[r²SCAN] interstitial H in non-crystalline In-Al oxide of metal ratio In:Al = 2:1, charge +1, as a hydroxyl whose O is bonded to In at 2.24 Å, In at 2.26 Å, In at 2.30 Å, with the next O 1.8 Å from H (remark: a learned potential made the glass; this method's wavenumbers just missed their lab check): harmonic O-H stretch wavenumber = 3145 cm-1, O-H bond length = 0.996 Å, Bader charge of H = 0.61 e
[r²SCAN] interstitial H in amorphous In-Hf-Zn oxide (In:Hf:Zn = 3:1:2), charge +1, as a hydroxyl whose O is bonded to Zn at 2.06 Å, Zn at 2.14 Å, In at 2.16 Å, with the next O 1.67 Å from H (remark: a learned potential made the glass; this method's wavenumbers just missed their lab check): harmonic O-H stretch wavenumber = 2899 cm-1, O-H bond length = 1.007 Å, Bader charge of H = 0.62 e